When WSnS4 in Imma is calculated with r²SCAN, the density of states within about 0.4 eV of the Fermi level is 0.356 states/eV per atom.